## Sr3Ir8Ge7Si (P4mm)
r²SCAN results
net spin moment: 0.0 μ_B/atom

## Cu3AlSiSe5 (Cc, no. 9)
HSE results
net spin moment: 0.0 μ_B/atom

## BiPdZr8As3Te8 (R-3m, no. 166)
r²SCAN results
net spin moment: 0.0 μ_B/atom

## orthorhombic LaFeO3 (Pnma)
r2SCAN+U results
net spin moment: 0.0 μ_B/atom
experiment: saturation moment per atom 0.0088 μB (orthorhombic perovskite, single crystal, in a saturating field, weak ferromagnetic moment of canted antiferromagnet)